r2SCAN+rVV10 predicts that Ta2PtTe6 (No. 12) has a 5p orbital population per Te atom (occupied states) of 4.2 and a Te 5p-band center vs. E_F (occupied states) of -2.96 eV.
r2SCAN+rVV10 gives Cs2BeGeTe4 (No. 70) a 5p orbital population per Cs atom (occupied states) of 6.0, a mean energy of the filled cesium 5p states measured from the valence band edge of -8.60 eV, a 4s orbital population per Ge atom (occupied states) of 1.4, a mean energy of the filled germanium 4s states measured from the valence band edge of -9.10 eV, a 4p orbital population per Ge atom (occupied states) of 2.4 and a 5s orbital population per Te atom (occupied states) of 1.7.
DFT (r2SCAN) predicts that Hf4FeNi (No. 97) has a 5d orbital population per Hf atom (occupied states) of 3.1, a Hf 5d-band center vs. E_F (occupied states) of -1.83 eV, a 3d orbital population per Fe atom (occupied states) of 6.9, a Fe 3d-band center vs. E_F (occupied states) of -1.82 eV, a 3d orbital population per Ni atom (occupied states) of 8.7 and a Ni 3d-band center vs. E_F (occupied states) of -2.59 eV.
r2SCAN+rVV10 gives C8H6IN3 (No. 33) a 5p orbital population per I atom (occupied states) of 4.8 and a mean energy of the filled iodine 5p states measured from the valence band edge of -1.78 eV.